First-principles data

calcite-type GaBO$_3$(10$\bar{1}$4) by DFT-r2SCAN → valence band maximum below the vacuum level 7.8 eV
Ti$_3$VReNiO(100) (I4$_1$md) by DFT-r2SCAN → work function 3.7 eV
BaH$_2$ (Fm$\bar{3}$m) by HSEsol → theoretical bandgap energy 2.0 eV
Cu$_2$HgGeSe$_2$S$_2$ (C2) by DFT-HSE06 → theoretical bandgap energy 0.8 eV